DFT results

crystal  space group  case  method  strain energy per atom [meV/atom]  average of the two in-plane principal stresses (tension taken as positive) [GPa]
LaBiS  P4/nmm  -0.8% biaxial strain in the (001) plane  r²SCAN  2.203  -1.499